With r2SCAN+rVV10//rev-vdW-DF2, we obtain for the reaction CH3CH2OH* → CH3CHOH* + H* on Mo(110) precovered with 3.6 PF3 per nm² (1.12 nm² cell) (remark: the same calculation in rev-vdW-DF2 missed its lab check on clean surfaces' barriers; any barrier to entering the layer is left out) a transition-state energy referenced to the vapor-phase reactant of -0.56 eV.

Calculations on the reaction HCl* → Cl* + H* on Ni-terminated δ-Ni2Si(100) (axes b < a < c) precovered with 2.9 PF3 per nm² (supercell area of 1.05 nm²) with RPBE//rev-vdW-DF2 (remark: any barrier to entering the layer is left out) yield a transition-state energy referenced to the vapor-phase reactant of 0.18 eV.

With rev-vdW-DF2, we obtain for the reaction Ru(dmpd)2* → Ru(CH3C(CH2)CHC(CH2)CH2)(dmpd)* + H* on Ru(10-15) precovered with 11.8 H per nm² (1.69 nm² cell, dmpd: 2,4-dimethylpentadienyl) (remark: this method missed its lab check on clean surfaces' barriers) a transition-state energy referenced to the vapor-phase reactant of -1.59 eV.

Calculations on the reaction Ni(iPr-dad)2* → Ni(iPr-dad)* + iPr-dad* on Al/Ni-terminated NiAl(110) precovered with 0.6 iPr-dad per nm² (1.64 nm² cell, iPr-dad: 1,4-diisopropyl-1,4-diazabutadiene) with optB88-vdW//rev-vdW-DF2 (remark: the same calculation in rev-vdW-DF2 missed its lab check on clean surfaces' barriers; the path may rise further; any barrier to entering the layer is left out; only an estimate, as no saddle converged) yield a transition-state energy referenced to the vapor-phase reactant of -0.34 eV.

With r2SCAN+rVV10//rev-vdW-DF2, we obtain for SiH2I2* → SiH2I* + I* on the Si-terminated CoSi2(111) surface with 1.8 PF3/nm² preadsorbed (supercell area of 1.12 nm²) (remark: the same calculation in rev-vdW-DF2 missed its lab check on clean surfaces' barriers; any barrier to entering the layer is left out) a transition-state energy referenced to the vapor-phase reactant of -0.06 eV.

With RPBE//rev-vdW-DF2, we obtain for H abstraction from CH3CH(CH3)OH* forming CH3CH(CH2)OH* and H* on Rh(111) functionalized with 1.9 acac per nm² (1.57 nm² cell, acac: acetylacetonate) (remark: any barrier to entering the layer is left out) a transition-state energy referenced to the vapor-phase reactant of 1.25 eV.

Calculations on the reaction TiCpCl3* → Ti(cyclo[CCHCHCHCH])Cl3* + H* on Si-terminated C54-TiSi2(111) precovered with 17.6 Ti per nm² (supercell area of 1.36 nm²) with r2SCAN+rVV10//rev-vdW-DF2 (remark: the same calculation in rev-vdW-DF2 missed its lab check on clean surfaces' barriers; only an estimate, as no saddle converged; further bonds break past the saddle) yield a transition-state energy referenced to the vapor-phase reactant of -4.18 eV.

With r2SCAN+rVV10//rev-vdW-DF2, we obtain for the splitting of surface-bound WBr5 into adsorbed WBr4 and one bromine adatom on the silicon-terminated (112) face of tetragonal WSi2 precovered with 6.4 chlorine atoms per square nanometer (supercell area of 1.24 nm²) (remark: the same calculation in rev-vdW-DF2 missed its lab check on clean surfaces' barriers; the layer has a lower arrangement that the search missed; the surface itself rearranges; the layer rearranges into a higher form than its reference, and a lower one may exist; may include a further rebuilding of the surface; any barrier to entering the layer is left out) a transition-state energy referenced to the vapor-phase reactant of -0.59 eV.

With r2SCAN+rVV10//rev-vdW-DF2, we obtain for the reaction Cu(P(CH3)3)(Cp)* → Cu(P(CH3)3)* + (Cp)* on Al/Cu-terminated θ-CuAl2(101) (remark: the same calculation in rev-vdW-DF2 missed its lab check; the saddle has no imaginary mode on a rigid slab) a transition-state energy referenced to the vapor-phase reactant of -1.89 eV.

Calculations on the reaction Ni(dmap)2* → Ni(CH3N(CH3)CH2C(CH3)O)(dmap)* + H* on Ni/Si-terminated NiSi(111) precovered with 2.6 N(CH3)2 per nm² (1.54 nm² cell, dmap: 1-dimethylamino-2-propoxide) with optB88-vdW//rev-vdW-DF2 (remark: the same calculation in rev-vdW-DF2 missed its lab check on clean surfaces' barriers; the layer rearranges into a higher form than its reference, and a lower one may exist; a lower path, on which other bonds change too, may exist; any barrier to entering the layer is left out) yield a transition-state energy referenced to the vapor-phase reactant of -0.75 eV.

Calculations on the reaction Sc(MeCp)3* → Sc(cyclo[C(CH2)CHCHCHCH])(MeCp)2* + H* on Al/Sc-terminated Al3Sc(111) precovered with 3.4 C2H5 per nm² (supercell area of 2.03 nm²) with optB88-vdW//rev-vdW-DF2 (remark: the same calculation in rev-vdW-DF2 missed its lab check on clean surfaces' barriers; the surface itself rearranges; the layer rearranges into a higher form than its reference, and a lower one may exist; any barrier to entering the layer is left out) yield a transition-state energy referenced to the vapor-phase reactant of -0.01 eV.

With optB88-vdW//rev-vdW-DF2, we obtain for Al(CH3)3(ads) → Al(CH3)2(ads) + CH3(ads) on the Al-terminated (110) surface of Al3Ti at a CH3CH(CH3)O precoverage of 3.6 nm⁻² (supercell area of 1.4 nm²) (remark: the same calculation in rev-vdW-DF2 missed its lab check on clean surfaces' barriers; the saddle has no imaginary mode on a rigid slab; the layer rearranges into a higher form than its reference, and a lower one may exist) a transition-state energy referenced to the vapor-phase reactant of 0.08 eV.

With r2SCAN+rVV10//rev-vdW-DF2, we obtain for the reaction Si2H6* → 2 SiH3* on Ir(111) precovered with 2.5 Me-amd per nm² (1.61 nm² cell, Me-amd: N,N'-dimethylacetamidinate) (remark: the same calculation in rev-vdW-DF2 missed its lab check on clean surfaces' barriers; the path may rise further; any barrier to entering the layer is left out; only an estimate, as no saddle converged) a transition-state energy referenced to the vapor-phase reactant of -0.02 eV.

With rev-vdW-DF2, we obtain for Al(N(CH3)2)2(EtCp)(ads) → Al(N(CH3)2)2(ads) + EtCp(ads) on RuAl(110) with mixed Al/Ru termination (remark: this method missed its lab check) a transition-state energy referenced to the vapor-phase reactant of -3.42 eV.

Calculations on the reaction N2* → 2 N* on Si-terminated NbSi2(10-12) precovered with 5.9 N per nm² (supercell area of 1.53 nm²) with optB88-vdW//rev-vdW-DF2 (remark: the same calculation in rev-vdW-DF2 missed its lab check on clean surfaces' barriers; the surface itself rearranges; counts from the reactant's rearranged layer) yield a transition-state energy referenced to the vapor-phase reactant of 0.53 eV and a ΔΔE_TS (covered − clean, each vs. gas phase) of 0.41 eV.

Calculations on SiH3CH3(ads) → CH3(ads) + SiH3(ads) on the Si-terminated (111) surface of NiSi2 at a CH2CHCH2 precoverage of 5.2 nm⁻² (supercell area of 1.15 nm²) with r2SCAN+rVV10//rev-vdW-DF2 (remark: the same calculation in rev-vdW-DF2 missed its lab check on clean surfaces' barriers; the layer has a lower arrangement that the search missed; the barrier may be too high, as the path starts above the reactants' lowest state; the layer rearranges into a higher form than its reference, and a lower one may exist; the search may have missed a lower arrangement of the layer) yield a transition-state energy referenced to the vapor-phase reactant of 2.94 eV.